Simulation summary

AgAlSiSe4 (I-4) by HSE06+BSE → index of refraction at 589 nm (excitons included) 2.823
orthorhombic LaYO3 (Pnma), -2.4% biaxial strain in the (001) plane by G0W0+BSE → index of refraction at 589 nm (excitons included) 2.025